Calculated properties

Calculations on monoclinic InGaSeTe (Cm, #8) with PBE+D3(BJ) yield a mean spacing of the layers of 8.346 Å. Calculations on neutral antisite antimony on the arsenic sublattice (Sb_As) (site 2 of 4) in trigonal In2GaAs2Sb (P3m1, #156) (36 atoms per supercell, pure elements as reference) with MACE-MPA-0 (machine-learned potential) yield a formation energy of 0.36 eV. Calculations on the monoclinic Ru2GaP (100) surface (P2_1, #4) (d_slab = 4.8 Å) with HSE06 hybrid DFT (remark: doubtful: the step to a band edge, which was taken from another method's bands, may not hold here) yield an electron affinity of 4.50 eV. With DFT (PBE), we obtain for an atomically thin sheet of TaPt3S8 (remark: doubtful: the cell and its end members may not have kept one structure) an energy of mixing from TaS2 and PtS2 as such sheets of 92.43 meV/atom. Calculations on Fe2PCl (P4mm) with PET-OMat-S (machine-learned potential) (remark: doubtful: it includes the strain energy of another functional's geometry) yield a formation energy of -0.14 eV/atom. Calculations on tetragonal RuRhAl2 (P4/mmm, #123) with RPBE yield a formation energy of -0.89 eV/atom. Calculations on nitrogen on the oxygen site (N_O) (site 5 of 5) in monoclinic Y2GeSiO7 (Cm, #8) (1/21 substitution) with DFT (PBE) (remark: doubtful) yield a largest spin moment on one atom of 0.278 μB. With r2SCAN meta-GGA, we obtain for the trigonal In3AlGa2N6 (10-10) surface (P31m, #157) (d_slab = 10.1 Å) an ionization energy of 5.56 eV. Calculations on the cubic rubidium selenide (111) surface (d_slab = 13.8 Å) with r2SCAN+rVV10 (remark: doubtful: it includes the strain energy of another functional's geometry) yield a surface energy of 0.21 J/m2. With DFT (PBEsol), we obtain for monoclinic ordered Ge0.375Si0.625 (Cm, #8) (remark: doubtful: it includes the strain energy of another functional's geometry) a formation energy of 0.12 eV/atom. With DFT (PBEsol), we obtain for aluminum on the tin site (Al_Sn) (next to 5 S and 1 Se) in orthorhombic ordered SnS1.5Se0.5 (Imm2, #44) (doped with 25% aluminum) a theoretical gap between filled and empty levels of 0.000 eV. Calculations on a neutral vacant barium site (Va_Ba) in cubic ordered Ba0.25Sr0.75 (Fm-3m, #225) (in the barium-rich limit, using a cell of 32 atoms) with MACE-MPA-0 (machine-learned potential) yield a formation energy of 0.78 eV.